DFT results

r²SCAN on r²SCAN+rVV10 geometries predicts that a C atom (in CH2; bonded to 2 H, and to O and Si of the surface) of reacted CH2 (turned into CH3O (with OH from the slab, on Si)) on silanol-terminated α-quartz SiO2(0001) slab (geminal SiOH: 9.7 nm⁻²) (at a coverage of 0.70/nm²) (remark: other products may be lower) has a net Bader charge of the carbon atom in the ground state of -0.16 e, a QTAIM charge of C in the presence of the core hole, including the hole's charge of -0.86 e and a Bader electrons gained by the adsorbate upon core-hole creation (overestimates the charge transfer) of 0.71.

r²SCAN on r²SCAN+rVV10 geometries predicts that a C atom (in C4H4S; bonded to H and 2 C, and to Mo of the surface; C-C 1.43 Å, C-surface Mo 2.59 Å) of reacted thiophene (rearranged) on pristine Mo(110) (at a coverage of 0.89/nm²) (remark: other products may be lower) has a net Bader charge of the carbon atom in the ground state of -0.17 e, a QTAIM charge of C in the presence of the core hole, including the hole's charge of -1.25 e and a Bader electrons gained by the adsorbate upon core-hole creation (overestimates the charge transfer) of 0.83.

r²SCAN on r²SCAN+rVV10 geometries gives a C atom (in C9H9O3Ru; bonded to O and Ru; one of 3 alike) of the adsorbed product of the step Ru(dmbd)(CO)3 → C9H9O3Ru* + H* (Ru(dmbd)(CO)3 dissociates at a C-H bond of one of the diene's methyls; dmbd = 2,3-dimethylbutadiene) on bare Ru(0001) (coverage 0.99 per nm²) (remark: the product may have lower forms) a net Bader charge of the carbon atom in the ground state of 1.00 e and an initial-state C 1s CLS range over like atoms (max − min) of 0.07 eV.